{"formula": "O2 over Ru(0001) partly covered by a (2×2) O adlayer of one-quarter monolayer in hcp threefold hollows", "case": "coverage 0.99 per nm², intact", "xc": "rev-vdW-DF2", "remark": "at best metastable, as a reacted form is lower in r2SCAN+rVV10", "shortest O(adsorbate)-Ru(surface) bond length [Å]": 1.96}